Computed values

We ran HSE on PdTe2I6 (space group P-1) and found that its calculated band gap E_g is 1.8 eV.

When In2TeS (space group Cm) is calculated with r2SCAN+rVV10, the total magnetic moment per atom is 0.0 μB/atom.